[MACE-MPA-0 (machine-learned potential)] Sr4Mg5La in P4/mmm: lowest optical phonon at the zone centre (negative if imaginary) = 38.20 cm⁻¹
[PET-OMat-S (machine-learned potential)] MnPdS2 in R-3m: lowest optical phonon at the zone centre (negative if imaginary) = 72.64 cm⁻¹